Calculated properties

Formula, Space group, Case, Functional, Result
Ti3MoN2, Imm2, (100)-plane biaxial strain: -1%, r2SCAN, d_max from Ti to its first coordination shell 2.109 angstrom; strain component in the direction normal to (100) 0.984 %
Ge2ZrTiO6, Pmm2, at a pressure of 12 GPa, PBEsol, d_max from Ti to its first coordination shell 1.719 angstrom; volumetric strain -9.484 %